DFT results

ωB97M-V//ωB97X-D3(BJ) gives the gas-phase dissociative electron attachment e⁻ + In(CH2Ph)Cl2 → In(CH2Ph)Cl + Cl⁻ (remark: not checked against measurements) a reaction threshold energy from thermochemistry at 0 K of 0.24 eV.
r²SCAN+rVV10 predicts that the etch step (*O)SiF3 + CHF3(g) → *OCHF2 + SiF4(g) (CHF3 breaking the last Si-O back bond; once the site has reacted with 2 HF) on α-cristobalite SiO2(101) with 4.9 F per nm² (1.63 nm² cell) has a newly formed O–C bond distance in the product state of 1.36 angstrom.
ωB97M-V/SMD//B3LYP-D4 gives the attack of H3PO4(aq) that breaks the Si–N bond of Si(NH2)(OH)2-NHSiH3 (a cluster representing silicon nitride) (3 further explicit waters, etchant at 1 mol/L, associative path) (remark: this method missed its lab check) an electronic energy ΔE of the product complex referenced to the free reactants of -101.5 kJ/mol.
r²SCAN + Landauer transport predicts that an interstitial N atom at the (210) boundary of a Σ5 [001] symmetric tilt bicrystal of CsCl-type NiAl (2.73 solute atoms per nm²) (remark: this method missed its lab check on pure metals' clean boundaries; may not be converged) has a solute contribution to the specific grain boundary resistance of 0.21 fΩ m², an areal resistance of 1.03 fΩ m², an average reflection probability R of 51.1 % and a Landauer conductance per unit area of 0.4975 ×10¹⁵ S/m².